Compound  Symmetry  System  Functional  Remark  Result
a bilayer of HfSSe (Se-Hf-S from the bottom) on SnS2 midway between AbC AbC and AbC BcA stacking  -  sites lettered from the bottom, anions in capitals, strained to a common lattice  HSE06-D3(BJ) on r²SCAN+rVV10 geometries  not checked against measurements; sensitive to the layer spacing, which this method didn't relax  E − E(AbC AbC) 33.32 meV per unit cell
F-for-O substitution in amorphous Ga-Zn oxide with 1 Ga to every 2 Zn  -  at an O site originally bonded to Ga at 1.82 Å, Zn at 1.92 Å, Zn at 1.99 Å  HSE06 (relaxed in HSE06)  a learned potential made the glass; not checked against measurements; one site in one model  Fermi level, counted upwards from the conduction band minimum, at which the ion takes two electrons and parts into a neutral O vacancy and a distant ion (charge +1) 0.26 eV
gaseous MoCl5(NiPr2)  -  name: pentachloro(diisopropylamido)molybdenum  ωB97M-V//ωB97X-D3(BJ)  not checked against measurements; far from the other functionals; spin-contaminated  ionisation energy (vertical) 8.91 eV
4H-SiC  P63mc  Si on C's site next to a vacancy of C, on the hexagonal site of C and the quasi-cubic site of C, net spin 1 μB at charge +1 and 0 μB at charge 0, in a metastable form at charge +1  DD-r²SCAN  such values missed their lab check  vertical emission energy for radiative electron capture at charge state +1 1.43 eV; optical ionization energy (vertical) for electron detrapping from charge 0 2.62 eV; Eem for hole capture at q = 0 (vertical, if radiative) 0.89 eV; vertical excitation energy from the VBM to the defect level, initial charge state +1 2.07 eV
planar-constrained hexagonal h-ZnS with 50% of the cations replaced by Cd  -  stress-free, one quasi-random Zn24Cd24S48 cell  DFT-r2SCAN  not checked against measurements  a 4.168 Å; unit-cell dimension along the c axis 5.851 Å
AlN  P63mc  interstitial O atom at a perfect basal ⟨a⟩ screw dislocation, Burgers vector 1/3⟨11-20⟩, line along ⟨11-20⟩, core structure: shuffle set, in the middle of a six-membered ring, one defect per 12.4 Å of line  DFT-r2SCAN  -  distance between O and its closest neighboring atom at the core, charge 0 1.79 Å; net atomic charge of O at the dislocation core from Löwdin population analysis, charge state 0 -0.80 e; distance r from the core center, most stable site, charge state 0 1.7 Å; excess Voronoi volume, in the undecorated dislocation core, of the lowest-energy site for defect charge 0 1.9 %
the reaction Cu(Cp)* → Cu* + (Cp)* on Al/Cu-terminated θ-CuAl2(101)  -  -  r²SCAN+rVV10//rev-vdW-DF2  this method puts whole depositions too far uphill  reaction energy E_rxn, non-interacting separate adsorbates 0.15 eV
uncoated wurtzite-phase ZnO (10-10)  -  ordered monolayer of the carboxylic acid C12H24O3 (R-COOH → RCOO* + H*, R = 11-hydroxyundecyl, H* on a surface anion), 2.98 molecules per nm², 1 per cell  rev-vdW-DF2  this kind of calculation missed its lab check  molecular layer thickness, taken as the vertical distance from the uncoated surface's top atom to the layer's top atom, H not counted 9.6 Å
fluorine-passivated Si(100)-2×1 surface with a single F on every dimer atom  -  surface Si atom (bonded to H and 3 Si; 1.5 Å below the adsorbate-free surface's top heavy atom) beside reacted SiH3(NiPr2) (split into C6H16FNSi (with F from the slab, with no bond to the surface) and H (on Si)), coverage 0.85 per nm²  PBEsol ΔSCF on r²SCAN+rVV10 geometries  its lab check passed, but had no case like this; other products may be lower; less sure, as electrons probably drifted into a level that the hole pulls down  Si 2p3/2 core ionization energy (relative to the vacuum level of the surface with no adsorbate, calibrated using one experimental peak) 105.72 eV; Si 2p3/2 chemical shift referenced to the substrate's own Si 2p3/2 line 0.08 eV
polar orthorhombic HfO2 (space group 29) with cation-site In at 6.25% and compensating O vacancies on 1.56% of the O sublattice  -  clamped to the polar phase's (001) plane at +2% biaxial strain, in its own lowest orientation, one quasi-random Hf30In2O63 cell  HSE06 on r²SCAN+rVV10 geometries  not checked against measurements  highest occupied level relative to that of the polar Pca2_1 film, aligned at the anions -0.02 eV; conduction-band-minimum shift from the polar Pca21 film's value, anion-aligned 0.02 eV
AlNi  Pm-3m  step kink (step edge ∥ [1-11]) on the (110) surface, unreconstructed, from the vicinal (6 5 -2) surface with kinks 8.3 Å apart and terraces 7.7 Å wide, the sort of kink that has 0.5 fewer Al atoms than the crystal and its terraces would have, for the Ni atom with 12 neighbours within 2.98 Å  DFT-PBEsol  -  z − z_bulk (z along the outward normal of the vicinal surface) 0.02 Å; average bond length change relative to bulk -0.1 %; centre of gravity of the occupied d states referenced to the Fermi energy -2.10 eV
HfF4(-111)  -  reaction Hf(Me2amd)3* + F* → Hf vacancy + HfF(Me2amd)3(g) (Me2amd = N,N'-dimethylacetamidinate) at a top Hf atom (originally bonded to 6 F), 1.78 nm² cell  r²SCAN+rVV10  not checked against measurements; a state may be metastable  etch product desorption energy 3.54 eV